MgV2S6 (C2/m, #12) by DFT (r2SCAN) (remark: doubtful) -> low-frequency dielectric constant 17.3
K2PdSe2 (Immm, #71) by DFT-PBEsol (remark: doubtful) -> low-frequency dielectric constant 10.6
Ba2H3Br (P-3m1, #164) by DFT-PBEsol -> low-frequency dielectric constant 10.8
HgBe3S3Se (R3m, #160) by DFT (r2SCAN) -> low-frequency dielectric constant 10.5
antiperovskite Li3SH by DFT-PBEsol -> low-frequency dielectric constant 19.5
RbNa2AgO2 (Pnnm, #58) by DFT (r2SCAN) -> low-frequency dielectric constant 9.1
LaBiAl2O6 (R3, #146), (0001) in-plane biaxial strain of +1% by DFT-PBEsol -> low-frequency dielectric constant 50.3
RbHS (P21/m), -1.5% biaxial strain in the (010) plane by r2SCAN+D3(BJ)-ATM -> low-frequency dielectric constant 5.5